rev-vdW-DF2//r2SCAN+rVV10 gives initially bare W(110), after adsorbing 1.2 O per nm² (0.85 nm² cell) (remark: r2SCAN+rVV10 missed its lab check on level shifts) a WF of 5.02 eV and a modification-induced work function change, ΔΦ of 0.02 eV. r²SCAN predicts that an isolated 0.63 nm thick (100) slab of molybdenum (Im-3m, No. 229) (thickness: 4 atomic layers, adsorbate: N (ordered, top side only), coverage: 10.1 atoms/nm²) (remark: this method missed its lab check on elements' work functions; magnetic here, unlike the bulk, perhaps spuriously) has an average work function of the top and bottom surfaces of 3.60 eV.